r2SCAN run on orthorhombic PtRhY (Imma), neutral V_Pt defect, relative to the pure elements, supercell of 36 atoms finished: formation enthalpy = 3.0 eV
DSH run on monoclinic Pt2CuCa7O12 (C2), Cl_O defect (site 3 of 6), sublattice concentration 1/24 (remark: doubtful) finished: theoretical largest spacing between adjacent energy levels near the Fermi level = 3.950 eV
r2SCAN run on MgZn2Se3 (I-4m2), (100) surface, 10.1 Å film finished: VBM depth below vacuum = 6.1 eV
r2SCAN run on tetragonal In8Sr (I4/mmm), (100) face, 19.6 Å thin film (remark: doubtful: the cells may differ in a second way, such as a distortion that only some of them made, so their differences needn't come from the stated change) finished: z_max − z_min of the slab's atomic positions = 19.41 Å
r2SCAN run on monoclinic W2Nb2S5Se3 (Cm), neutral V_Se defect (site 3 of 3), 24-atom host supercell finished: D(E) averaged from about 0.4 eV below to about 0.4 eV above EF = 0.429 states/eV per atom
PBEsol run on In7N2PAs4 (Imm2), Sn substituting for In (site 1 of 7), 7.14% Sn (remark: doubtful) finished: cell spin magnetic moment = 0.234 μB, maximum atom-resolved spin moment = 0.023 μB
PBEsol run on orthorhombic PdSr2O4 (Pbam), (010) face, 14.6 Å thin film finished: surface energy = 1.5 J/m^2
r2SCAN run on Fe2Co3Pd3 (P3m1), (11-20) surface, 5.3 Å film finished: surface energy = 2.0 J/m^2
HSE06 run on monoclinic Pb3S2Se (P2_1/m), (010) face, 8.4 Å thin film finished: theoretical minimum direct band gap = 2.068 eV
MACE-MPA-0 (machine-learned potential) run on rhombohedral Fe4SiGe3 (R3) finished: E_mix (ref. FeSi and FeGe, both P213) = 16.04 meV/atom
EAM (force field) run on tetragonal Ni4Pd3Co (I4/mmm) finished: elastic stiffness coefficient c44 = 80.31 GPa, Hill-averaged Poisson ratio = 0.348, polycrystalline P-wave velocity = 4.715 km/s, vt (polycrystal) = 2.275 km/s, Debye temperature ΘD from the average sound velocity = 326.8 K
LDA run on ZnInF6 (R-3), (11-20) surface, 7.9 Å film finished: work function Φ = 10.2 eV
PBEsol run on hexagonal Ni12Ca2P7 (P-6), Mg_Ca defect (15-fold site), sublattice concentration 1/4 finished: D(E) averaged from about 0.4 eV below to about 0.4 eV above EF = 0.539 states/eV per atom
PBEsol run on tetragonal RaFAt (P4/nmm) finished: lowest Γ-point phonon frequency excluding acoustic modes (imaginary reported as negative) = 47.89 1/cm
HISS run on hexagonal In3Rh2Sc3 (P-62m) finished: theoretical band gap = 0.0 eV
HSE06 run on B2 RuTi, Cd_Ti defect, sublattice concentration 1/16 finished: D(E) averaged from about 0.4 eV below to about 0.4 eV above EF = 0.183 states/eV per atom